Simulation summary

Formula  Symmetry  Case  Method  Remark  Result
NiAl  Pm-3m  Ca on Ni's site, rich limits set by the pure elements or spontaneous vacancies, ignoring other compounds  r²SCAN  not checked against measurements; may not be converged with the cell's size  solution energy (Ni-rich, Ca from bulk Ca) 4.23 eV; solution energy (Al-rich, Ca from bulk Ca) 3.18 eV
bare GaAs(110) surface  -  F atom (bonded to Ga of the surface; one of 2 alike) of reacted SF6 (split into F3S (with no bond to the surface) and 3 × F (on Ga)), at a coverage of 0.74/nm²  PBEsol ΔSCF on r²SCAN+rVV10 geometries  not checked against measurements; other products may be lower  core-level F 1s binding-energy shift (relative to F bonded to S in gaseous SF6) -5.36 eV
layered hexagonal (held flat) ZnO with Na on 4.17% of the cation sites and In on 4.17% of the cation sites  -  stress-free, one quasi-random Zn44Na2In2O48 cell  r²SCAN+rVV10  not checked against measurements  energy relative to the wurtzite phase 84.5 meV per formula unit
HI adsorbed on Si-terminated PtSi(011) (b < a < c) precovered with 6.3 I nm⁻²  -  1.58 nm² of surface per periodic cell  optB88-vdW//rev-vdW-DF2  the same calculation in rev-vdW-DF2 missed its lab check on clean surfaces; the surface itself rearranges  adsorption energy (negative if bound) -0.31 eV
monolayer WSe2  -  etch step Cl2(g) → Cl (held as an anion, near the surface but with no covalent bond to it) + Cl (on 1 Se) (Cl2 breaking its Cl-Cl bond), 1.51 nm² cell  HSE06-D3(BJ)//r²SCAN+rVV10  not checked against measurements  adsorption energy before reaction (negative if bound) -0.34 eV; reaction energy (from the separated reactants to the product) 0.78 eV
amorphous InGaZnO4 (cooled at 270 K/ps)  -  H atom (neighbours In at 1.88 Å (which has 5 O), Ga at 2.08 Å (3 O), In at 2.32 Å (3 O); nearest O at 2.72 and 2.74 Å) at an O vacancy holding one H (charge 0; as H on metal; the missing O was bonded to 2 In and 1 Ga; nearest metals In at 2.0 Å, In at 2.1 Å, Ga at 2.2 Å, Ga at 3.4 Å and In at 3.5 Å)  LAK on r²SCAN geometries  not checked against measurements; a learned potential made the glass; the structure isn't a minimum in HSE06; this form is never the stable one in HSE06  isotropic ¹H hyperfine coupling 159 MHz; principal ¹H hyperfine value (smallest in size) 152 MHz; principal ¹H hyperfine value (middle in size) 152 MHz; principal ¹H hyperfine value (largest in size) 173 MHz
wurtzite ZnO  P63mc  P on O's site, net spin 0 μB at charge +1 and 1 μB at charge 0  DD-r²SCAN  one charge is never the lowest (negative U); a lower electronic state was found; such values missed their lab check  vertical photoionization energy (electron release from charge 0) 3.05 eV; vertical emission energy if radiative (hole capture at charge 0) 0.30 eV
Re(0001) with 3.8 F per nm² on its terrace  -  etch step *ReF4 + *F → ReF5(g) (the Re is an adatom, and takes F from the terrace), 1.05 nm² cell  r²SCAN+rVV10  not checked against measurements; the open-shell product is less sure  overall barrier (largest rise from any state to a later one, desorption included) 4.05 eV
alpha-As$_2$Se$_3$  -  Cd-for-As substitution (Cd$_\text{As}$), 4e Wyckoff site, 3 Se neighbours, mean distance 2.42 Å  r²SCAN+rVV10 with HSE06 band edges  a charge may not be stable; this method missed its lab check  highest stable charge 3 e
beta-Ga2O3  C2/m  Mg on Ga's site next to a vacancy of Ga, on the Ga site with 4 O neighbours at a mean 1.84 Å and the Ga site with 6 O neighbours at a mean 2.00 Å, net spin 1 μB at charge +1 and 2 μB at charge 0, in a metastable form at charge +1 and 0  HISS  the same atoms are lower as another defect; may be a broken-symmetry spin state; one charge is never the lowest (negative U); the pair isn't bound at some charges; the host also self-traps holes; from an extrapolated curve; such barriers missed their lab check, and real ones can be far lower  classical capture barrier from the configuration-coordinate curves (hole capture at charge 0) 0.03 eV
shorted FeCAP made of (001)-oriented Pca21 ZrO$_2$ and (111)-oriented, nitrogen-terminated TiN electrodes  -  t$_{FE}$ = 8 cation layers, B1-TiN strained to the FE lattice, abrupt monodomain model, P vs. cubic fluorite  PBEsol on r²SCAN+rVV10 geometries  the same calculation in HSE06 missed its lab check; an electrode reconstructed  electron barrier (interface that the polarization points away from) 2.07 eV; electron barrier (interface that the polarization points toward) 3.59 eV; hole barrier (interface that the polarization points away from) 1.82 eV; hole barrier (interface that the polarization points toward) 0.29 eV
($\bar{1}$11)-oriented monoclinic HfO$_2$ after surface hydroxylation (2.3 × 10¹⁴ terminal and 2.3 × 10¹⁴ bridging OH groups/cm²)  -  Cl atom (bonded to S, and to Hf of the surface) of intact adsorbed SOCl2, at a coverage of 0.76/nm²  r²SCAN ΔSCF on r²SCAN+rVV10 geometries  not checked against measurements; partly dissociated, with a bond stretched by over 18%; at best metastable, as a reacted form is lower  core-level Cl 2p3/2 binding-energy shift (relative to Cl bonded to S in gaseous SOCl2) -3.04 eV; initial-state part of the Cl 2p3/2 shift (relative to Cl bonded to S in gaseous SOCl2) -1.48 eV; final-state (screening) part of the Cl 2p3/2 shift (relative to Cl bonded to S in gaseous SOCl2) -1.56 eV
H$_2$O adsorbed on Al/Cu-terminated η2-CuAl(001) (axes b < c < a)  -  -  r²SCAN+rVV10//rev-vdW-DF2  the same calculation in rev-vdW-DF2 missed its lab check  adsorption energy (negative if bound) -0.89 eV
zincblende AlAs  -  C–H defect pair (C$_\text{As}$–H$_\text{i}$), charge 0, C3v symmetry, local vibrational mode: the 9th highest of 9, 2-fold degenerate, in a phonon gap  r²SCAN  its lab check passed, but had no case like this  isotope shift of the harmonic wavenumber (D in place of the defect's H) -3.6 cm-1; harmonic H/D wavenumber ratio (D in place of the defect's H) 1.015; isotope shift of the harmonic wavenumber (¹³C in place of ¹²C at the defect's C) -1.1 cm-1
amorphous Ga-Zn oxide (Ga:Zn = 1:1)  -  Zn atom (bonded to 4 O at 1.94 to 2.05 Å), defect-free, quenched sample 7  r²SCAN with semicore states  such values missed their lab check; a learned potential made the glass  quadrupole coupling C_Q of ⁶⁷Zn 22.9 MHz
polar o-Hf$_{0.75}$Zr$_{0.25}$O$_2$ with 3.12% of the cations replaced by Ca and 1.56% of the O sites left vacant as compensation  -  stress-free cell, one SQS of composition Hf$_{23}$Zr$_8$CaO$_{63}$, uniform +P to -P reversal, polar ↔ spacer layers  GGA-PBEsol  not checked against measurements; another path to the same state is lower  switching barrier 99.0 meV per formula unit
Si-Si bond of the silicon native-oxide cluster model SiH(OSiH$_3$)(SiH$_3$)-SiH$_3$ undergoing oxidation by H$_2$O$_2$ plus HCl in aqueous solution  -  microsolvated by 3 additional waters, 1 M etchant with its components preassociated, oxidation in a single step  PBE0-D3(BJ)/SMD//B3LYP-D4  this method missed its lab check  Gibbs energy of the reactant complex relative to the separated reactants (25 °C) 28.7 kJ/mol; Gibbs energy of the transition state relative to the separated reactants (2 Si-O bonds form, Si-Si breaks, O-O breaks and 2 H transfers, 25 °C) 107.1 kJ/mol; Gibbs energy of the product complex relative to the separated reactants (25 °C) -477.3 kJ/mol
amorphous In-Ga-Zn-O (In:Ga:Zn = 10:1:1)  -  O atom (bonded to 2 In and 1 Ga; 2.64 Å from the defect) at interstitial H (charge -1; as H on metal; nearest metals Ga at 1.6 Å, In at 2.9 Å, In at 3.1 Å, Zn at 3.2 Å and In at 3.3 Å)  r²SCAN  such values missed their lab check; a learned potential made the glass; the structure isn't a minimum in HSE06; usually not the lowest form at this charge  quadrupole coupling C_Q of ¹⁷O 3.15 MHz; field-gradient asymmetry η 0.84
sapphire (Al$_2$O$_3$)  -  Nb-for-Al substitution (Nb$_\text{Al}$), charge -1, spin 3/2, about C3 symmetry, nucleus: Al with 6 O at 1.79 to 2.01 Å, 3.24 Å from the atom with the most spin, mean of 3 alike  HSE  the isotropic part lacks core polarization  isotropic ²⁷Al hyperfine coupling a 4.53 MHz; axial ²⁷Al hyperfine coupling b (A∥ = a + 2b) 0.50 MHz
HfO$_2$ on (110)-oriented GaAs  -  Ga atom (bonded to 1 O at 2.04 Å and 3 As at 2.42 to 2.49 Å; 2.4 Å from the defect's centre; 1.1 Å into the GaAs from the interface) at an As dangling bond (backed by three Ga) (charge -1; 0.7 Å into the GaAs from the interface) in a stack  PBEsol ΔSCF on HSE06 geometries  atoms' shifts narrowly missed their lab check; one small model of the interface  core-level Ga 2p binding-energy shift (relative to the same atom without the defect) -0.47 eV; initial-state part of the Ga 2p shift (relative to the same atom without the defect) -0.45 eV; final-state (screening) part of the Ga 2p shift (relative to the same atom without the defect) -0.02 eV
ZrSiO$_4$  I4$_1$/amd  F–vacancy defect pair (F$_\text{O}$–V$_\text{O}$), charge -2, spin 1/2, about Cs symmetry, nucleus: Zr with 6 O at 2.11 to 2.33 Å and 1 F at 2.26 Å, 3.38 Å from the atom with the most spin  HSE  hardly checked against measurements for such a metal; much of the isotropic part may be the PAW potential's error; the isotropic part is numerically unsure by about 3 MHz; the orbital term is left out, and may be large; the isotropic part lacks core polarization  isotropic ⁹¹Zr hyperfine coupling a 11.3 MHz
amorphous Ga-Zn mixed oxide with a molar Ga-to-Zn ratio of 5:1  -  O atom (bonded to 3 Ga; 3.56 Å from the defect) at an O vacancy (charge 0; the missing O was bonded to 3 Ga; nearest metals Ga at 1.5 Å, Ga at 1.6 Å, Ga at 2.1 Å, Ga at 3.6 Å and Ga at 3.7 Å)  LAK on r²SCAN geometries  such values missed their lab check; a learned potential made the glass  quadrupole coupling C_Q of ¹⁷O 4.04 MHz
HfB$_2$  P6/mmm  Mn impurity, Δμ$_i$ ≤ 0 and vacancy E$_f$ ≥ 0 as the only bounds on the rich limits, no limits from other compounds  optB86b-vdW on r²SCAN geometries  not checked against measurements; may not be converged with the cell's size; this route is in doubt  equilibrium activation energy of diffusion as an interstitial, from its most stable site (Hf-rich) 6.54 eV; equilibrium activation energy of diffusion as an interstitial, from its most stable site (B-rich) 9.67 eV
H interstitial near the SiO$_2$–Si(111) interface  -  9.0 Å into the Si from interface 2, bonded to 2 Si at charge +1, bonded to 1 Si at charge -1  HSE  one site in one model  length of the H atom's shortest bond, to Si (charge state -1) 1.717 Å
amorphous In-Ga-Zn-O (In:Ga:Zn = 1:1:2)  -  In atom (bonded to 5 O and 1 H; to 6 O without the defect; 2.02 Å from the defect) at an O vacancy holding two H (charge +2; as one H on metal and a hydroxyl; the missing O was bonded to 2 In and 2 Zn; nearest metals Zn at 1.9 Å, In at 2.2 Å, In at 2.5 Å, Zn at 2.6 Å and Ga at 3.3 Å)  LAK on r²SCAN geometries  such values missed their lab check, which had only other elements; a learned potential made the glass  quadrupole coupling C_Q of ¹¹⁵In 222 MHz
GaN  F$\bar{4}$3m  fully relaxed (111)[11$\bar{2}$] shear deformation  r²SCAN  -  lowest phonon frequency (over a small supercell's wavevectors without the translations, negative if imaginary, at 42% shear strain) 3.93 THz
amorphous InGaZnO$_4$ with an amorphous Al$_2$O$_3$ overlayer  -  In atom (bonded to 5 O at 2.08 to 2.26 Å; 5.6 Å from the defect's centre; 1.1 Å into the amorphous InGaZnO4 from the interface) at an O vacancy with added H (charge +3; 0.4 Å into the amorphous InGaZnO4 from the interface) in a stack  HSE06 ΔSCF  atoms' shifts narrowly missed their lab check; one small model of the interface; includes a wider rearrangement of the stack; an unsure alignment; atoms move off their sites; the passivant doesn't stay bonded at the defect  core-level In 3d binding-energy shift (relative to the mean line inside the amorphous InGaZnO4 without the defect) 0.69 eV
polar orthorhombic (Pca21) ZrO2 with Be on 3.12% of the cation sites and compensating vacancies on 1.56% of the O sites  -  (001) film at +2% biaxial strain, one quasi-random Zr31BeO63 cell, uniform polarization reversal with oxygen crossing the cation planes, through Pbcm  GGA-PBEsol  not checked against measurements  switching barrier 143.3 meV per formula unit; energy of the reversed state relative to the start, with the dopants left in place 14.5 meV per formula unit; spontaneous polarization (half the charge switched along c) 73.7 μC/cm²
the aqueous cleavage of the Si-H bond of Si(SiH3)3-H (a cluster model of silicon) by F⁻  -  4 further explicit waters, etchant at 1 mol/L, associative path  ωB97M-V/C-PCM//B3LYP-D4  this method missed its lab check  Gibbs energy barrier at 25 °C (largest rise from the reactants or any minimum reached first) 129.2 kJ/mol; log10 of the Eyring rate per bond in s⁻¹ (25 °C, 1 mol/L of etchant) -9.8
gaseous Cu(acac)(SMe2)  -  name: (acetylacetonato)(dimethyl sulfide)copper  G0W0@ωB97X-D3(BJ)//ωB97X-D3(BJ)  not checked against measurements  binding energy of occupied level 25 (counted from the highest, with levels of like energy grouped) 21.9 eV; binding energy of occupied level 26 (counted from the highest, with levels of like energy grouped) 23.3 eV; binding energy of occupied level 27 (counted from the highest, with levels of like energy grouped) 23.5 eV; binding energy of occupied level 28 (counted from the highest, with levels of like energy grouped) 23.9 eV; binding energy of occupied level 29 (counted from the highest, with levels of like energy grouped) 25.8 eV; binding energy of occupied level 30 (counted from the highest, with levels of like energy grouped) 30.6 eV
diamond cubic Si  Fd-3m  Er on Si's site, charge -1, Er relaxed off the site  HSE06 (partly with r²SCAN force constants) + T-matrix  not checked against measurements; from a small supercell, whose images affect the defect strongly; rough, as an atom is too loosely held to be harmonic  lowest resonant phonon-scattering frequency (sharp or broad, from the scattering phase shifts) 1.0 THz
β-ZrF4(-111)  -  ligand transfer F* + AlCl2(CH3) → Cl* + AlFCl(CH3), which hands Cl to a top Zr atom (originally bonded to 6 F), 1.80 nm² cell  rev-vdW-DF2//r²SCAN+rVV10  not checked against measurements  adsorption energy before reaction (negative if bound) -1.31 eV; reaction energy (from the separated reactants to the separated products) 0.03 eV; reaction energy (from the separated reactants to the adsorbed products, before desorption) -1.08 eV; desorption energy of the gaseous product 1.11 eV